crystal  space group  system  functional  remark  net spin within the atom's Voronoi cell [electrons]
4H-CSi  -  point defect Rhᵢ, 4H polytype, charge +2, spin 1/2, about Cs symmetry, nucleus: Si with 4 C at 1.85 to 1.94 Å, 2.65 Å from the atom with the most spin  PBEsol on HSE06 geometries  -  0.007
monoclinic HfO2  P21/c  Sc on Hf's site next to Si on Hf's site, charge 0, spin 1/2, about C1 symmetry, nucleus: Hf with 7 O at 2.02 to 2.33 Å, 3.54 Å from the atom with the most spin  PBEsol on HSE06 geometries  a lower, rearranged state exists  0.001